Computed values

[PBEsol] rhombohedral InBiC₃N₆ [R3c, #161]: electron effective mass = 1.29 m_e
[PBEsol+D3(BJ)] SiCO4 [P2]: electron effective mass = 0.65 m_e
[PBEsol] tetragonal ordered Ge₂.₅Si₀.₅N₄ [I4̄, #82], +1% biaxial strain in the (001) plane: electron effective mass = 0.25 m_e
[GLLB-SC] trigonal ordered InSe₀.₂₅S₀.₇₅ [P3̄m1, #164], +2% biaxial strain in the (0001) plane: electron effective mass = 0.15 m_e
[PBE+U] trigonal ordered CuAl₀.₅Ga₀.₅O₂ [P3̄m1, #164]: electron effective mass = 0.44 m_e
[SCAN] tetragonal ordered Ba₀.₅Ca₀.₅SnO₃ [P4mm, #99]: electron effective mass = 0.19 m_e
[PBEsol] cubic PbTiO₃ (remark: doubtful): electron effective mass = 0.68 m_e
[MS2] hexagonal ZnSe, +1.5% biaxial strain in the (0001) plane: electron effective mass = 0.12 m_e [experiment: unstrained ZnSe (cubic, F-43m): electron mass = 0.16 m_e]
[PBEsol] rhombohedral Pb₄GeSeTe₄ [R3m, #160] (remark: doubtful): electron effective mass = 0.12 m_e
[PBE] tetragonal LuYAl₂O₆ [P4/mmm, #123], on the lattice of LaYAl2O6: electron effective mass = 0.49 m_e
[GLLB-SC] rhombohedral Na₃SbS₃ [R3c, #161], at 6 GPa (remark: doubtful): electron effective mass = 0.86 m_e
[PBE] trigonal ordered In₀.₆₂₅Al₀.₃₇₅N [P3m1, #156]: electron effective mass = 0.08 m_e
[PBE] orthorhombic ordered GaP₀.₈As₀.₂ [Imm2, #44]: electron effective mass = 0.08 m_e
[PBEsol+D3] triclinic As₅P₃O₁₂ [P1, #1]: electron effective mass = 1.11 m_e
[r2SCAN] rhodochrosite (MnCO₃): electron effective mass = 1.36 m_e
[PBEsol] monoclinic Sc₂GeSiO₇ [Cm, #8]: electron effective mass = 2.21 m_e